PET-OMat-S (machine-learned potential) run on Fe4Al3 (I4/mmm), +1.5% uniaxial strain along [001] (remark: without LO-TO splitting) finished: highest phonon wavenumber at q = 0 (without LO–TO splitting) = 360 cm^-1